rev-vdW-DF2 run on Ru(0001): NHNH* → 2 NH* finished: N-N distance in the transition state (breaking bond) = 1.78 Å, magnitude of the transition state's imaginary frequency (rigid slab) = 627 cm-1, net Bader charge on the adsorbate in the transition state = -0.82 e, zero-point correction to the forward barrier = -0.10 eV
rev-vdW-DF2 run on N2H4* → 2 NH2* on acac-precovered Rh(111) (1.3 acac/nm²), 1.57 nm² cell, acac: acetylacetonate finished: N-N distance in the transition state (breaking bond) = 2.15 Å, magnitude of the transition state's imaginary frequency (rigid slab) = 185 cm-1, net Bader charge on the adsorbate in the transition state = -0.10 e, zero-point correction to the forward barrier = -0.14 eV